| Formula | Symmetry | System | Theory | Remark | Defect formation energy [eV] |
|---|---|---|---|---|---|
| bismuth vanadium tetraoxide | Pnna, No. 52 | neutral interstitial oxygen, 48-atom cell, chemical potentials of the pure elements | BEEF-vdW | doubtful: it includes the strain energy of another functional's geometry | 1.46 |